Simulation summary

hexagonal Pm(0001) on cubic SrO(100) / r²SCAN+rVV10 / minimum distance across the interface d_min 2.48 Å / interfacial dipole energy 3.13 eV
Fm-3m TiN(100) on Fm-3m AgBr(100) / r²SCAN+rVV10 / minimum distance across the interface d_min 2.84 Å / interfacial dipole energy -1.20 eV
cubic BaNbO₃(110) on cubic CaO(100) / r²SCAN+rVV10 / minimum distance across the interface d_min 1.94 Å / interfacial dipole energy 2.01 eV
monoclinic Ni₃Sn₄(001) on cubic BaZrO₃(100) / r²SCAN+rVV10 / minimum distance across the interface d_min 2.06 Å / interfacial dipole energy 1.46 eV
cubic VH₂(111) on hexagonal Li₃As(10-10) / r²SCAN+rVV10 / minimum distance across the interface d_min 1.82 Å / interfacial dipole energy 2.12 eV
I4/mmm In(101) on Fm-3m K2S(111) / r²SCAN+rVV10 / minimum distance across the interface d_min 2.83 Å / interfacial dipole energy 2.79 eV
face-centered cubic Pt(100) on cubic BaTe(100) / r²SCAN+rVV10 / minimum distance across the interface d_min 2.62 Å / interfacial dipole energy 2.79 eV
Fm-3m Pd(110) on F-43m AlSb(110), fit 2 / r²SCAN+rVV10 / minimum distance across the interface d_min 2.35 Å / interfacial dipole energy 0.358 eV
rhombohedral Ti₅Al₂C₃(0001) on 4H SiC(0001)A / r²SCAN+rVV10 / minimum distance across the interface d_min 2.21 Å
cubic TiN(100) on cubic ZnGa₂O₄(100) / r²SCAN+rVV10 / minimum distance across the interface d_min 1.74 Å
orthorhombic NiSi(001) on rhombohedral CdCl₂(0001) / r²SCAN+rVV10 / minimum distance across the interface d_min 2.27 Å / interfacial dipole energy 0.137 eV
cubic YSb(100) on cubic CaO(100) / r²SCAN+rVV10 / minimum distance across the interface d_min 2.20 Å / interfacial dipole energy 1.94 eV
fcc Cu(100) on rhombohedral CaSnF₆(01-12), lattice match 3 / r²SCAN+rVV10 / minimum distance across the interface d_min 2.11 Å / interfacial dipole energy 0.347 eV
face-centered cubic Pt(111) on β-BiF₃(100) / r²SCAN+rVV10 / minimum distance across the interface d_min 2.25 Å / interfacial dipole energy 0.661 eV
cubic TiIr₃(110) on tetragonal ZnF₂(110) / r²SCAN+rVV10 / minimum distance across the interface d_min 1.95 Å / interfacial dipole energy -1.74 eV
trigonal Ag₂F(01-11) on trigonal MgBr₂(0001) / r²SCAN+rVV10 / minimum distance across the interface d_min 3.07 Å / interfacial dipole energy 0.728 eV